DFT results

Q: What does TASK give for an O monovacancy next to 2 Al substituted for 2 Hf near the interface of amorphous In2O3 capped with amorphous HfO2 (2.0 Å from interface 1 on the amorphous HfO2 side) (remark: one site in one model; shallow levels aren't counted; the defect moves or rebonds away from this site; a nearby site is lower; a lower state of another sort isn't counted; includes a wider rearrangement of the stack)?
A: The stable charge state at the VBM of amorphous In2O3 is 2 e and the charge state of lowest formation energy at the conduction band minimum of amorphous In2O3 is 0.00 e.